Simulation summary

Within DFT-r2SCAN, an O atom (bonded to 1 In, 1 Ga and 1 Zn; 3.99 Å from the defect) at interstitial H (charge -1; as a hydroxyl; nearest metals Ga at 2.2 Å, In at 2.5 Å, Zn at 2.6 Å, Ga at 2.7 Å and Ga at 2.8 Å) in amorphous InGaZnO4 (cooled at 3 K/ps) (remark: not checked against measurements; a learned potential made the glass; it may ionize in a larger cell; metals trap two of the electrons, and in HSE06 such forms are almost never as stable as charge +1; includes a lasting rearrangement of the glass; without the cell's charged background, about 0.2 eV higher per unit of positive charge; with the core hole its sign may differ) is found to have an initial-state contribution to the O 1s binding energy shift from the average over O atoms in the defect-free film of -0.15 eV and an initial-state chemical shift of the O 1s XPS binding energy from the same atom's defect-free value of 0.09 eV.